First-principles data

We ran GGA-PBEsol on a NiLaSb(11-20) slab (P6₃/mmc) (10.9 Å thick layer) and found that its density of electronic states g(E) within roughly 0.2 eV on either side of the Fermi level is 0.294 states/eV per atom.

When an AlZnPdRh(110) slab (P4mm) (4.3 Å thick layer) is calculated with GGA-PBEsol, the density of electronic states g(E) within roughly 0.2 eV on either side of the Fermi level is 0.411 states/eV per atom.